Formula	Symmetry	Functional	Result
C4H6MnO5	Pna21	r²SCAN+U+rVV10	calculated energy band gap 3.65 eV
Br₁₅La₁₀Re₂	P1̄	r²SCAN+rVV10	zz component of the Re electric-field-gradient tensor in its principal axis system 55.8 ×10²¹ V/m²; Re-site field-gradient asymmetry parameter 0.63; magnitude of the Re quadrupole coupling constant 2617 MHz; maximum rhenium nuclear quadrupole resonance (NQR) frequency 736 MHz
BrH₂I₃K₆	C2/m	r²SCAN+rVV10	magnitude of the Br quadrupole coupling constant 32.1 MHz; maximum bromine nuclear quadrupole resonance (NQR) frequency 16.0 MHz
CaV3O8	C2/m	r²SCAN+U	volume 13.3 Å³/atom
C₂ScW	P6₃/mmc	r2SCAN	zz component of the C electric-field-gradient tensor in its principal axis system 0.33 ×10²¹ V/m²; C-site field-gradient asymmetry parameter 0.00
As₄NiPd₃Ti₂Zr	Pm	r2SCAN	zz component of the Zr electric-field-gradient tensor in its principal axis system -3.10 ×10²¹ V/m²; Zr-site field-gradient asymmetry parameter 0.65; magnitude of the Zr quadrupole coupling constant 13.2 MHz; maximum zirconium nuclear quadrupole resonance (NQR) frequency 3.70 MHz; zz component of the Ni electric-field-gradient tensor in its principal axis system -2.30 ×10²¹ V/m²; Ni-site field-gradient asymmetry parameter 0.60
HoP₃Zn₃	P6₃/mmc	r2SCAN	⟨V_Bader⟩(Ho) 15.5 Å3; ⟨V_Bader⟩(Zn) 14.3 Å3; ⟨V_Bader⟩(P) 25.3 Å3
Y5GeAs4	I4/m	r2SCAN	shortest Y–As distance 2.89 Å; shortest Y–Ge distance 2.91 Å
GdNi₂O₄	Fd3̄m	r²SCAN+U	⟨V_Bader⟩(Gd) 16.7 Å3; ⟨V_Bader⟩(Ni) 8.6 Å3; ⟨V_Bader⟩(O) 12.3 Å3
AsKLiRb	R3m	r2SCAN	r²SCAN energy gap without spin-orbit interaction 0.64 eV
Pt2Cu3	C2/m	r2SCAN	elastic constant C11 275 GPa; elastic constant C12 187 GPa; elastic constant C13 144 GPa; elastic constant C22 247 GPa; elastic constant C23 178 GPa; elastic constant C33 289 GPa
GeIr	Pnma	r2SCAN	avg. Bader charge (Ir) -0.61 e; avg. Bader charge (Ge) 0.61 e
C₃₄H₃₅N₃O₂	P1	r²SCAN+rVV10 shifted to the HSE06 gap	lowest photon energy with direct absorption coefficient α_dir ≥ 1 μm⁻¹ 3.97 eV; calculated absorption onset energy minus bandgap 0.00 eV; lowest photon energy with direct absorption coefficient α_dir ≥ 10 μm⁻¹ 3.98 eV; absorption coefficient at 589 nm from direct transitions 0.00 per μm; ideal PCE at 0.5 μm absorber thickness (direct transitions only) 0.0 %
As₄CuRh₃Sr₂	P4̄m2	r2SCAN	4d orbital population per Rh atom (occupied states) 8.4; occupied Rh 4d band centre relative to EF -2.64 eV; 3d orbital population per Cu atom (occupied states) 9.8; occupied Cu 3d band centre relative to EF -3.10 eV; 4s orbital population per As atom (occupied states) 1.7; occupied As 4s band centre relative to EF -11.62 eV
ordered CuSe₀.₅S₀.₅	P4̄m2	r2SCAN	zz component of the S electric-field-gradient tensor in its principal axis system 1.39 ×10²¹ V/m²; S-site field-gradient asymmetry parameter 0.00; magnitude of the S quadrupole coupling constant 2.33 MHz; maximum sulfur nuclear quadrupole resonance (NQR) frequency 1.16 MHz
C₃Mn₂Sc₂	C2/m	r2SCAN	electronic DOS at the Fermi energy 0.34 per eV per atom
Br₈Ge₂KPu	P1̄	r²SCAN+rVV10	volume 34.0 Å³/atom
HgInPuSb	Pmmm	r²SCAN+rVV10	E_f -0.51 eV atom⁻¹
As₂BaNb₂O₁₁	R3̄m	r2SCAN	r²SCAN energy gap without spin-orbit interaction 2.59 eV
Ca₂CuO₆W	P2₁/c	r2SCAN	convex hull distance ΔE_hull 50 meV atom⁻¹; cohesive energy 5.81 eV atom⁻¹; D_calc 6.07 g/cm^3; E_form (SOC) -2.496 eV atom⁻¹
CaCoLa₂Y	P4/mmm	r2SCAN	5d orbital population per La atom (occupied states) 2.5; occupied La 5d band centre relative to EF -1.48 eV; 4f orbital population per La atom (occupied states) 0.2; occupied La 4f band centre relative to EF -1.20 eV; 4d orbital population per Y atom (occupied states) 1.8; occupied Y 4d band centre relative to EF -1.21 eV
Ge2P2S6	P21/c	r2SCAN	electron density-of-states effective mass 1.7 m₀; Nc at 300 K 5.6e+19 per cm³; energy difference between the first and second conduction bands 0.19 eV; effective mass of holes 1.5 m₀; density of states effective mass of holes 2.0 m₀; effective density of states at the valence band edge at 300 K 7.3e+19 per cm³
C₆Ti₅Zr	C2/m	r2SCAN	elastic constant C44 186 GPa; elastic constant C55 185 GPa; elastic constant C66 179 GPa; elastic constant C15 -6.2 GPa; elastic constant C25 4.2 GPa; elastic constant C35 1.0 GPa
EuGeO₆Te	P312	HSE06	calculated minimum direct energy gap 0.43 eV
Pd3Ga2	R-3m	r2SCAN	resistivity–mean free path product along the worst axis 24.2 ×10⁻¹⁶ Ω m²
fresnoite-type Cs₂O₈V₃	-	r²SCAN+U	bulk modulus K 43 GPa
Br₆CdCe	C2/m	r²SCAN with spin–orbit coupling	r2SCAN-calculated gap including spin-orbit effects 1.08 eV
CrF₆Sn₂	C2/c	r²SCAN+U+rVV10	hole eff. mass (3° from [101̄]) 4.7 m₀
Pt₄Sc₄Y₅	I4/m	r2SCAN	saturation magnetic polarisation Js 0.041 T; spin polarization at the Fermi level -7 %
Ag₃B₅Pt₉	P6̄2m	r2SCAN	resistivity–mean free path product along the worst axis 52.1 ×10⁻¹⁶ Ω m²
BBr₂Cl₃Sc₄	C2/m	r2SCAN	3d-projected local density of states at the Fermi level per eV per scandium atom 0.91; 2p-projected local density of states at the Fermi level per eV per boron atom 0.052; 4p-projected local density of states at the Fermi level per eV per bromine atom 0.024; 3p-projected local density of states at the Fermi level per eV per chlorine atom 0.033
americium oxybromide (AmOBr)	P4/nmm	r2SCAN	reflectivity at 450 nm 15 %; reflectivity at 550 nm 14 %; reflectivity at 633 nm 12 %; reflectivity at 650 nm 12 %